Simulation summary

An N atom (bonded to N, and to Ru of the surface) of intact adsorbed N2 on 0.25 ML O(hcp)/Ru(0001)-(2×2) (coverage 0.99 per nm²) was studied in PBEsol ΔSCF on r2SCAN+rVV10 geometries (remark: not checked against measurements), where its core-level N 1s binding-energy shift (relative to N bonded to N in gaseous N2, after adding the adsorbate-free surface's work function) equals -4.32 eV.

the gas-phase reaction Si(NMe2)2(OiPr)2 → Si(NMe2)2(OiPr) + OiPr was studied in ωB97M-V//PBE0-D3(BJ) (remark: not checked against measurements), where its bond dissociation enthalpy at 298 K equals 527.7 kJ/mol, its Gibbs energy of reaction at 298 K and 1 bar equals 465 kJ/mol, its Gibbs energy of reaction at 500 K and 1 bar equals 420 kJ/mol and its Gibbs energy of reaction at 700 K and 1 bar equals 375 kJ/mol.

Ni on Mo's site in free-standing monolayer 2H-MoTe2 was studied in r2SCAN+rVV10 (remark: not checked against measurements), where its formation energy when neutral (from fcc Ni and bcc Mo) equals 2.27 eV.

the gas-phase reaction Hf(NCO)(NMe2)3 → Hf(NMe2)3 + NCO was studied in PBE0-D3(BJ) (remark: not checked against measurements), where its bond dissociation enthalpy at 298 K equals 540.7 kJ/mol and its reaction entropy at 298 K and 1 bar equals 168 J/(mol K).